Simulation summary

According to PBEsol, IrPt$_{7}$ [Cmmm] has a density of states within about 0.4 eV of the Fermi level of 1.460 states/eV per atom.
According to PBE, PtIr$_{2}$Au$_{3}$ [P4mm] has a density of states within about 0.4 eV of the Fermi level of 0.661 states/eV per atom.
At the LDA level, Ag substituting for Pt in Co3Pt2Ni2 [I4/mmm] (25% Ag) shows a density of states within about 0.4 eV of the Fermi level of 1.378 states/eV per atom, a spin polarisation near the Fermi level of -56.06 %, a net spin moment of the cell of 13.34 μB and a largest spin moment on one atom of 1.751 μB.
At the PBEsol level, Al$_{3}$InSb$_{3}$N [R3m] shows a density of states within about 0.4 eV of the Fermi level of 0.338 states/eV per atom and an energy of mixing from In4Sb3N and Al4Sb3N in the P-43m structure of -12.36 meV/atom.
At the PBE+D3(BJ) level, P replacing S (site 3 of 3) in NbSn$_{2}$S$_{6}$ [P$\bar{3}$m1] (1/24 substitution) shows a density of states within about 0.4 eV of the Fermi level of 0.214 states/eV per atom.
At the r2SCAN level, YRu2Si2 [I4/mmm] shows a density of states within about 0.4 eV of the Fermi level of 0.461 states/eV per atom.
At the PBE+D3(BJ) level, MoVS2Se2 [P3m1] shows a density of states within about 0.4 eV of the Fermi level of 0.296 states/eV per atom, a spin polarisation near the Fermi level of -19.87 % and a largest spin moment on one atom of 0.741 μB.
According to optB86b-vdW, Mo replacing vanadium in ordered HfVGe$_{0.5}$Si$_{0.5}$ [P4mm] (1/8 substitution) has a density of states within about 0.4 eV of the Fermi level of 0.439 states/eV per atom.
At the PBE level, P replacing As in SrNi$_{2}$As$_{2}$ [I4/mmm] (+3% biaxial strain in the (001) plane (indexed on the ordered cell), 10% P doping) shows a density of states within about 0.4 eV of the Fermi level of 0.580 states/eV per atom.
According to optB88-vdW, the neutral Se vacancy (next to 3 Ta) in TaTiSe$_{4}$ [P$\bar{6}$m2] (supercell of 24 atoms) has a density of states within about 0.4 eV of the Fermi level of 0.445 states/eV per atom.
At the r²SCAN+D3(BJ)-ATM level, the neutral C vacancy (site 5 of 6) in ordered Sn$_{0.5}$Si$_{3.5}$GeC$_{3}$ [Pm] (supercell of 32 atoms) shows a density of states within about 0.4 eV of the Fermi level of 0.098 states/eV per atom.
According to PBE, a neutral Si vacancy (8-fold site) in Sr5Si3 [Fmmm] (32-atom cell) has a density of states within about 0.4 eV of the Fermi level of 0.486 states/eV per atom.